DFT results

crystal & system & theory & remark & relative enthalpy at 298 K (vs. separated reactants) [kJ mol⁻¹] \\
\hline
intermediate in the gas-phase formation of BHBr$_{2}$ and BH$_{2}$Br from BBr$_{3}$ and BH$_{3}$ via ligand exchange & spin singlet, original and newly formed bonds coexisting & r2SCAN-D4//ωB97X-D3(BJ) & not checked against measurements & -60.5 \\
the product complex of the gas-phase ligand exchange TiF4 + Al(C2H5)3 → Ti(C2H5)F3 + Al(C2H5)2F & singlet & PBE0-D3(BJ)//ωB97X-D3(BJ) & not checked against measurements & -135.7 \\
intermediate of the gas-phase ligand exchange Ir(C2H4)2Cp + AlCl3 → Ir(C2H4)2Cl + AlCpCl2 & spin singlet, original and newly formed bonds coexisting & ωB97M-V//ωB97X-D3(BJ) & not checked against measurements & -0.8 \\
exit-channel complex of the gas-phase TiCl$_{4}$ + CH$_{3}$ → TiCl$_{3}$ + CH$_{3}$Cl abstraction & 2S+1 = 2 & ωB97M-V//ωB97X-D3(BJ) & not checked against measurements & -63.1 \\
the reactant complex of the gas-phase abstraction Ir(EtCp)(cod) + CH3 → Ir(cyclo[CH2CH2CHCHCH2CHCHCH])(EtCp) + CH4 & doublet; cod: 1,5-cyclooctadiene & PBE0-D3(BJ)//ωB97X-D3(BJ) & not checked against measurements & -6.6 \\
encounter complex of Co(CH$_{2}$CHCH$_{2}$)(CO)$_{2}$ and Si$_{2}$H$_{6}$ en route to the oxidative-addition product Co(CH$_{2}$CHCH$_{2}$)(SiH$_{3}$)$_{2}$(CO)$_{2}$ in the gas phase & calculated as a singlet & PW6B95-D3(BJ)//ωB97X-D3(BJ) & not checked against measurements & -24.1 \\
precursor complex in the gas-phase ligand metathesis of RhF$_{6}$ with AlH(CH$_{3}$)$_{2}$ giving RhHF$_{5}$ and Al(CH$_{3}$)$_{2}$F & multiplicity = 4 & PW6B95-D3(BJ)//ωB97X-D3(BJ) & not checked against measurements & -368.4 \\
the reactant complex of the gas-phase protolysis BBr3 + N2H4 → BBr2NHNH2 + HBr & singlet & PW6B95-D3(BJ)//ωB97X-D3(BJ) & not checked against measurements & -132.7 \\
reactant complex of the gas-phase abstraction Rh(cod)Cp + H → Rh(cyclo[CH2CH2CHCHCH2CHCHCH])Cp + H2 & doublet; cod: 1,5-cyclooctadiene & r2SCAN-D4//ωB97X-D3(BJ) & not checked against measurements & -1.5 \\
an intermediate of the gas-phase ligand exchange IrF6 + SiH2I2 → IrF5I + SiH2FI & quartet, whose only reacting bonds are the old Ir-F and the new Si-F & r2SCAN-D4//ωB97X-D3(BJ) & not checked against measurements; strong spin-orbit coupling is left out & -28.0 \\
intermediate of the gas-phase ligand exchange Ir(MeCp)(cod) + AlH3 → IrH(cod) + AlH2(MeCp) & singlet, with both the old and the new bonds; cod: 1,5-cyclooctadiene & PBE0-D3(BJ)//ωB97X-D3(BJ) & not checked against measurements & -84.3 \\
exit-channel complex of the gas-phase ReF$_{6}$ + SiH$_{3}$ → ReF$_{5}$ + SiH$_{3}$F abstraction & triplet state & ωB97M-V//ωB97X-D3(BJ) & not checked against measurements; strong spin-orbit coupling is left out & -331.8 \\
the product complex of the gas-phase abstraction ReF6 + H → ReF5 + HF & triplet & r2SCAN-D4//ωB97X-D3(BJ) (ωB97X-V for some structures) & not checked against measurements; strong spin-orbit coupling is left out & -195.1 \\
the reactant complex of the gas-phase oxidative addition RhCl3 + NH3 → RhH(NH2)Cl3 & singlet & ωB97M-V//ωB97X-D3(BJ) & not checked against measurements; a ground state's spin is unsure & -149.2 \\
the product complex of the gas-phase ligand exchange RhCl(PF3)2 + Si2H6 → RhH(PF3)2 + SiH3SiH2Cl & singlet & r2SCAN-D4//ωB97X-D3(BJ) & not checked against measurements & -151.3 \\
reactant complex of the gas-phase protolysis Rh(CH2CHCHCH2)Cp + HCOOH → Rh(CH2CHCHCH2)(HCOO) + CpH & calculated as a singlet & r2SCAN-D4//ωB97X-D3(BJ) & not checked against measurements & -36.5 \\